Calculated properties

We ran HSE06 on Al-site Si (Si(Al)) in ScCu4Al [F-43m] (1 of 4 replaced) and found that its D(E) averaged from about 0.4 eV below to about 0.4 eV above E_F is 0.221 states/eV per atom.

When a neutral vacancy on the Pt sublattice (V(Pt)) in CoPtNi2 [P4/mmm] (pure-element reservoirs, 32-atom supercell) is calculated with r2SCAN+rVV10 (remark: doubtful: it includes the strain energy of another functional's geometry), the E_form is 2.85 eV.